Calculated properties

formula & symmetry & case & theory & remark & result \\
\hline
HZO & Pc & defect pair of C incorporated on the O sublattice and C incorporated on the O sublattice, polar orthorhombic phase, Hf and Zr in alternate (001) planes, charge +1, spin 1/2, on the O site with 2 Hf and 2 Zr at a mean 2.19 Å and the O site with 2 Hf and 2 Zr at a mean 2.19 Å, about C1 symmetry, nucleus: Zr with 6 O at 1.97 to 2.43 Å and 2 C at 2.28 to 2.32 Å, 2.28 Å from the atom with the most spin & HSE06 & hardly checked against measurements for such a metal; this charge is never the stable one; much of the isotropic part may be the PAW potential's error; the isotropic part is numerically unsure by about 3 MHz; the orbital term is left out, and may be large; the isotropic part lacks core polarization & a_iso(⁹¹Zr) 27.3 MHz \\
amorphous oxide of In and Zn in the atomic ratio 1:5 & - & O atom (bonded to 1 In and 3 Zn; 3.36 Å from the defect) at interstitial H (charge +1; as a hydroxyl; nearest metals Zn at 2.4 Å, Zn at 2.5 Å, Zn at 2.5 Å, Zn at 2.6 Å and In at 2.7 Å) & r2SCAN & such values missed their lab check; a learned potential made the glass & ¹⁷O quadrupole coupling constant (C_Q) 2.23 MHz; quadrupolar asymmetry parameter ηQ 0.82 \\
polar Pca2₁ HfO2 containing In on 6.25% of cation sites together with compensating O-site vacancies on 1.56% of O sites & - & (001) layer, 0% biaxial strain, one quasi-random Hf30In2O63 structure, lowest polarization-inversion path found with no constraint on the path, 32 formula units & PBEsol & not checked against measurements; the path passes a structure below both polar states & polarization reversal barrier 36.2 meV per formula unit \\
adsorbate-free In2O3(111) in the bixbyite structure & - & surface O atom (bonded to 3 In, and to Hf of the adsorbate; 0.2 Å below the adsorbate-free surface's top heavy atom) beside intact adsorbed HfCp(NMe2)3, surface coverage 0.56 nm⁻² & r²SCAN+rVV10 & at best metastable, as a reacted form is lower & smallest bonded O–In distance 2.16 Å; largest bond length d(O–In) 2.25 Å; oxygen–hafnium bond distance to the adsorbate 2.20 Å \\
the reaction Ir(cyclo[CCHCHCHCH])(cod)* → Ir(cod)* + cyclo[CCHCHCHCH]* on Ir(100) & - & cod: 1,5-cyclooctadiene & rev-vdW-DF2 & this method puts whole depositions too far uphill; an adsorbate's ring lies on the surface, and has nearly left its metal & reaction energy with each species adsorbed separately 0.29 eV \\
hafnium carbide & Fm-3m & diffusion of interstitial Ir & PBEsol on r²SCAN geometries & not checked against measurements & activation energy for migration in three dimensions 1.94 eV; formation energy of the highest transition state for Ir migration, referenced to bulk Ir 9.95 eV; ΔE (true interstitial − most stable form, on a host atom's site) 1.07 eV; diffusion barrier between interstitial sites, excluding paths that rest on a host atom's site 0.86 eV \\
amorphous oxide of Ga and Zn in the atomic ratio 2:1 & - & Zn atom (neighbours O at 1.95, 1.96 and 2.10 Å; H at 1.64 Å; nearest metal Ga at 2.91 Å; 1.64 Å from the defect) at an O vacancy holding one H (charge +1; as H on metal; the missing O was bonded to 2 Ga and 1 Zn; nearest metals Ga at 1.6 Å, Zn at 1.9 Å, Ga at 2.1 Å, Zn at 3.4 Å and Zn at 3.7 Å) & HSE06 on r²SCAN geometries & such values missed their lab check; a learned potential made the glass & C_Q(⁶⁷Zn) 21.3 MHz; quadrupolar asymmetry parameter ηQ 0.32 \\
amorphous oxide of In and Ga in the atomic ratio 1:2 & - & Ga atom (bonded to 4 O at 1.84 to 1.92 Å), no defects, quench #3 & r2SCAN & such values missed their lab check; a learned potential made the glass & ⁷¹Ga quadrupole coupling constant (C_Q) -14.8 MHz; quadrupolar asymmetry parameter ηQ 0.67 \\
gaseous YBr2(NH2) & - & name: amidodibromoyttrium & binary-encounter-Bethe (BEB) theory on G0W0 levels//ωB97X-D3(BJ) & not checked against measurements & total EI cross section (100 eV) 15.2 Å²; total EI cross section (200 eV) 11.6 Å²; total EI cross section (500 eV) 6.55 Å²; total EI cross section (1000 eV) 3.92 Å² \\
baddeleyite-type hafnia & - & defect pair of In incorporated on the Hf sublattice and F incorporated on the O sublattice, at the O site with 3 Hf neighbors (average distance 2.08 Å), spin moment 1 μB in the +1 charge state and 0 μB in the 0 charge state & HSE06 & the host also self-traps holes; such energies were too low in their lab check & vertical photoionisation energy for hole release from charge state +1 1.60 eV \\
amorphous oxide of In and Zn in the atomic ratio 2:1 & - & O atom (bonded to 1 In and 3 Zn; 3.51 Å from the defect) at interstitial H (charge +1; as a hydroxyl; nearest metals Zn at 2.4 Å, In at 2.5 Å, Zn at 2.5 Å, In at 2.9 Å and Zn at 3.1 Å) & r2SCAN & such values missed their lab check; a learned potential made the glass; the sign means little, as η is near 1 & ¹⁷O quadrupole coupling constant (C_Q) 1.71 MHz; quadrupolar asymmetry parameter ηQ 0.91 \\
near-interfacial V_O in an amorphous HfO2/Al2O3 bilayer, both layers amorphous & - & layer: amorphous Al2O3, distance from interface 1: 5.0 Å, bonded atoms: 3 Al & HISS & one site in one model; shallow levels aren't counted; includes a wider rearrangement of the stack; a lower state of another sort isn't counted; a lower structure may be missing & lowest-formation-energy charge state with the Fermi level at the valence band edge of amorphous HfO2 2 e; stable defect charge for the Fermi level at the bottom of the conduction band of amorphous HfO2 0.00 e \\
m-zirconium dioxide & - & defect pair of Ca incorporated on the Zr sublattice and C incorporated on the O sublattice, q = -1, 3-coordinate O site, point group C1 & PBEsol at r²SCAN's lattice & - & C–O bond length at the defect 1.418 Å \\
gas-phase oxidative addition of CH3CH2I to CoCl2 to form Co(C2H5)Cl2I & - & - & PW6B95-D3(BJ)//ωB97X-D3(BJ) & the same calculation in ωB97M-V missed its lab check on transition metals' reaction enthalpies; spin-contaminated; a ground state's spin is unsure & enthalpy change of the reaction at 298 K 72.2 kJ mol⁻¹ \\
interstitial H atom near the interface of a GeO2 layer on Ge(110) & - & 2.4 Å deep in the Ge from interface 2, bonds to 2 Ge at charge +1 vs. 1 Ge at charge -1 & HSE06 & one site in one model; one charge is only metastable; this method missed its lab check & thermodynamic transition level ε(+1/0) relative to the Ge valence band maximum 0.75 eV; depth of the (+1/0) transition level below the Ge conduction band edge -0.09 eV; Fermi level above the amorphous GeO2 VBM at which charge states +1 and 0 have equal formation energy 4.16 eV; E_CBM(a-GeO2) − ε(+1/0) 1.03 eV \\
pristine Ru(10-10) & - & ordered monolayer of the thiol C8H18S (R-SH → RS* + ½ H2, R = octyl), grafting density 3.49 molecules/nm², 2 per simulation cell & rev-vdW-DF2 & not checked against measurements & energy change per molecule on reaction of the gas with the uncoated surface (negative if energy is released) -2.99 eV; ΔE_rxn per unit area (vs uncoated surface + gas, negative if exothermic) -10.4 eV/nm²; WF of the uncoated surface 5.04 eV \\